Calculated properties

Formula	Space group	Method	Result
In$_8$As$_7$NS$_{32}$	I$\bar{4}$, tetragonal	HSEsol	bandgap calculated with spin–orbit coupling (SOC) 2.68 eV; crystallographic density D$_x$ 3.48 g/cm³; signed distance to the hull of all other phases (positive above) 145 meV per atom
Hg$_3$Cd$_8$ReTe$_{12}$	P1, triclinic	r2SCAN+rVV10	crystallographic density D$_x$ 6.53 g/cm³; cohesive energy 2.35 eV/atom
GeAs$_4$S$_8$(100)	F$\bar{4}$3m, cubic	r2SCAN+rVV10	surface energy σ 0.24 J m⁻²
KV3O8	P21/m	r²SCAN	magnetic moment per atom 0.00 μB/atom
Ti$_3$C$_2$As	P6$_3$/mmc, hexagonal	r²SCAN	equilibrium crystal shape (ECS) elongation 1.01; equilibrium crystal shape (ECS) flatness 1; area fraction of the dominant facet family in the Wulff shape 43 %; Wulff-shape surface energy Σγ_hkl A$_{hkl}$/ΣA_hkl 1.80 J m⁻²; formation energy of a 5 nm nanoparticle -0.831 eV/atom; sphericity of the equilibrium crystal shape 0.91
InGaSnO$_5$	P2/m, monoclinic	derived from HSE06, and from the study of doping limits (r2SCAN+rVV10, against HSE06's band edges)	doping-limit window width 1.15 eV
Ti$_2$ReIn(110)	Fm$\bar{3}$m, cubic	r²SCAN	work function 4.56 eV
ScAsO$_3$(10$\bar{1}$1)	R3m, rhombohedral	r²SCAN	surface energy σ 0.74 J m⁻²